Calculated properties

Within r²SCAN+rVV10, Be3ZnSe3S in Pmn2_1 is found to have a net magnetic moment of 0.0 μB per atom.

V4Si4As3Te in P4mm was studied in DFT (r2SCAN), where its volume equals 15 Å³ per atom.

Within DFT (r2SCAN), Mn4PtB4 in Immm (element: Pt) is found to have a surface energy of the lowest termination of the easiest face of 2.35 J/m².

TaAgCs2Te4 in Fddd was studied in r²SCAN+rVV10, where its density equals 5.49 g/cm³, its energy above competing phases equals -1 meV/atom and its cohesive energy equals 3.67 eV/atom.

Within hybrid DFT (HSE06), Zn5MgO6 in P31m is found to have a computed least direct gap of 2.92 eV, a density of 5.19 g/cm³ and an energy above competing phases of 12 meV/atom.

The neutral V_Pd defect in CuPd2Ta in Pmmn was studied in DFT (r2SCAN), where its change of the net moment by a vacancy equals 0.00 μB.

Within r²SCAN+rVV10, InClF2 in P-1 is found to have a bulk modulus of 19 GPa.

Cr3Fe2O12 in P-1 was studied in r²SCAN+U+rVV10, where its computed band gap equals 2.0 eV.

α-yttrium disilicate in P-1 was studied in PBE0, where its net magnetic moment equals 0.0 μB per atom.

PdHf10C8S4 in P2/m was studied in DFT (r2SCAN), where its volume equals 14 Å³ per atom.

the V3O (130) surface in P2_1/m was studied in DFT (r2SCAN), where its surface energy equals 1.6 J/m².

Within r²SCAN+rVV10, Pa2GeO6 in P2_1/m is found to have a net magnetic moment of 0.0 μB per atom.

Nb2CaSe4 in Pbcm was studied in hybrid DFT (HSE06), where its computed least direct gap equals 1.19 eV and its computed band gap with spin-orbit coupling equals 1.01 eV.

Na2ZnB2O5 in C2/c was studied in DFT (r2SCAN), where its formation energy equals -2.2 eV per atom.

Within hybrid DFT (HSE06), MoSn3Te3O2F16 in C2 is found to have a computed least direct gap of 2.76 eV.

K28H26O in Cm was studied in r²SCAN+rVV10, where its computed band gap equals 1.8 eV.

Tc4W28Si7 in P4mm was studied in DFT (r2SCAN), where its density equals 15.99 g/cm³, its cohesive energy equals 7.31 eV/atom and its states at Fermi level equals 0.354 per eV per atom.

Within DFT (r2SCAN), Li2IrO3 in C2/c is found to have a net magnetic moment of 0.0 μB per atom.

Within DFT (r2SCAN), Al3CoO6 in P2 is found to have a bulk modulus of 260 GPa.

Within DFT (PBEsol), Zr5Sb4 in P63/mcm is found to have a density of 8.09 g/cm³, an energy above competing phases of 40 meV/atom and a states at Fermi level of 0.69 per eV per atom.

Within r²SCAN+U+rVV10, Cu5ZnRuV6O23 in P21 is found to have a largest atomic moment of 1.91 μB, a magnetisation of 0.00 T and a lead of parallel spins over the best other order of -4 meV per magnetic atom.

GaCsH2 in Cmcm was studied in DFT (r2SCAN), where its formation energy equals -0.3 eV per atom.

Within DFT (r2SCAN), the Al2SbO5F (100) surface in Pnma is found to have an ionization potential of 7.5 eV.

the Co2LaSi2 (110) surface in P2_1/c (no spin) was studied in DFT (r2SCAN), where its surface energy equals 1.4 J/m².